When the reaction O-HfCl3* + H2O2 → O-HfCl2(OOH)* + HCl (co-reactant's ligand exchange; following O-H* + HfCl4 → O-HfCl3* + HCl; the grafted Hf is bonded to one O and one OH of the surface) on hydroxylated (101) surface of α-cristobalite SiO<sub>2</sub>, 4.9 OH nm⁻², all single silanols (1.63 nm² simulation cell) is calculated with r2SCAN+rVV10, the Hf–O distance for the bond formed in the reaction, in the product is 2.02 Å and the H–O distance for the bond formed in the reaction, in the product is 0.97 Å.
When the reaction O-H* + HfCl4 → O-HfCl3* + HCl on Cu<sub>2</sub>O(100) with 5.6×10¹⁴ cm⁻² bridging OH (copper native oxide model) (1.43 nm² periodic slab model) is calculated with r2SCAN+rVV10, the Hf-O distance of the bond formed in the reaction, in the product geometry is 1.90 Å.
When the reaction HfCp(NMe2)3 → Hf(C5H5)(NMe2)2* + NMe2* (dissociative adsorption) on bare monoclinic HfO<sub>2</sub>(-111) (1.31 nm² simulation cell) is calculated with r2SCAN+rVV10, the Hf–O distance for the bond formed in the reaction, in the product is 2.06 Å and the N–Hf distance for the bond formed in the reaction, in the product is 2.10 Å.